amorphous HfO2 with 6.7 OH per nm², reaction Hf(OiPr)4 → Hf(OiPr)3* + OiPr* (Hf(OiPr)4 = tetraisopropoxohafnium), 2.39 nm² cell by HSE06-D3(BJ)//r²SCAN+rVV10 (remark: not checked against measurements; one patch of a glass that a learned potential made; other bonds change too) => adsorbed-product state energy with respect to the isolated reactants -2.95 eV